DFT results

palladium zinc arsenide Pd$_{14}$ZnAs (Amm2, no. 38), silver substitutional on palladium (site 1 of 7), site fraction 1/28 | HSE06 | electronic density of states near the Fermi level (within about 0.4 eV) 0.666 states/eV per atom
lanthanum nickel iridium germanide La$_2$Ni$_3$IrGe$_4$ (P4mm, no. 99) | HSE12 | electronic density of states near the Fermi level (within about 0.4 eV) 0.417 states/eV per atom
Ba3Cu4Sb4 (C2/m) | HSE06 | electronic density of states near the Fermi level (within about 0.4 eV) 0.139 states/eV per atom
YIr6Ge3Si (P-6m2), neutral Ir vacancy (12-fold site), 33-atom cell | r2SCAN | electronic density of states near the Fermi level (within about 0.4 eV) 0.340 states/eV per atom
Rb1 Sc5 Se6 Te2 (Cm, no. 8) | SOGGA (remark: doubtful: it includes the strain energy of another functional's geometry) | E$_f$ -1.53 eV atom⁻¹
Pt-Cu-Al compound Pt$_2$CuAl (P4/mmm, no. 123) | LDA | electronic density of states near the Fermi level (within about 0.4 eV) 0.215 states/eV per atom
Ta-Al compound Ta$_4$Al$_3$ (P6/mmm, no. 191) | HSE06 | electronic density of states near the Fermi level (within about 0.4 eV) 0.588 states/eV per atom
C1 Ge4 Si11 (Pm, no. 6) | r2SCAN+D3(BJ) | electronic density of states near the Fermi level (within about 0.4 eV) 0.055 states/eV per atom
niobium cobalt telluride NbCoTe$_2$ (P3m1, no. 156), nanosheet, 1L nanosheet | HSE06+D3(BJ) | calculated bandgap 0.97 eV
magnesium cobalt fluoride MgCoF$_4$ (Cmmm, no. 65), oxygen substitutional on fluorine (next to 1 Co and 2 Mg), 12.5% O-doped, +1% (001) epitaxial strain ({001} in tetragonal indexing) | PBEsol | a 6.627 Å | unit-cell edge length b 6.656 Å | c lattice constant 3.075 Å | average distance from the dopant site to its 3 nearest neighbors 1.934 Å | change in cell volume per atom -0.676 %
ordered Sn$_{0.5}$Ge$_{0.5}$O$_2$(001) surface (Pmmm, no. 47), 9.8 Å slab | HSE06 | surface energy σ 1.13 J m-2
Ba2 O6 Pr1 Sb1 (R$\bar{3}$, no. 148) | HSE06 | maximum spin magnetic moment on a single atom 1.883 Bohr magnetons